Simulation summary

Calculations on Hf3Fe on amorphous Al2O3 with r2SCAN (remark: a learned potential made the glass) yield a separated-electrode WF of 3.48 eV and an ideal work of separation with unrelaxed surfaces of 3.40 J m-2. Calculations on Ta3In/hafnium oxide with r2SCAN (remark: a learned potential made the glass) yield a separated-electrode WF of 4.10 eV and an ideal work of separation with unrelaxed surfaces of 1.31 J m-2. Calculations on Mo3Sc/hafnium silicate with r2SCAN (remark: a learned potential made the glass) yield a separated-electrode WF of 3.02 eV and an ideal work of separation with unrelaxed surfaces of 2.50 J m-2. With r2SCAN, we obtain for BeSn/hafnium oxide (remark: a learned potential made the glass) a separated-electrode WF of 4.16 eV and an ideal work of separation with unrelaxed surfaces of 1.94 J m-2. Calculations on PtSr/alumina with r2SCAN (remark: a learned potential made the glass) yield a separated-electrode WF of 2.50 eV and an ideal work of separation with unrelaxed surfaces of 1.95 J m-2. Calculations on Cu3Sc/hafnium oxide with r2SCAN (remark: a learned potential made the glass) yield a separated-electrode WF of 3.26 eV and an ideal work of separation with unrelaxed surfaces of 2.79 J m-2. Calculations on PbPd/zirconia with r2SCAN (remark: a learned potential made the glass) yield a separated-electrode WF of 3.94 eV and an ideal work of separation with unrelaxed surfaces of 0.204 J m-2. With r2SCAN, we obtain for lanthanum/alumina (remark: a learned potential made the glass) a separated-electrode WF of 2.75 eV. Calculations on Al3Be/zirconia with r2SCAN (remark: a learned potential made the glass) yield a separated-electrode WF of 4.15 eV and an ideal work of separation with unrelaxed surfaces of 2.37 J m-2. Calculations on AlFe/zirconia with r2SCAN (remark: a learned potential made the glass) yield a separated-electrode WF of 4.09 eV and an ideal work of separation with unrelaxed surfaces of 2.29 J m-2. With r2SCAN, we obtain for FeHf/zirconia (remark: a learned potential made the glass) a separated-electrode WF of 3.64 eV and an ideal work of separation with unrelaxed surfaces of 4.02 J m-2. With r2SCAN, we obtain for Mo3Ga/hafnium oxide (remark: a learned potential made the glass) a separated-electrode WF of 4.13 eV and an ideal work of separation with unrelaxed surfaces of 1.69 J m-2.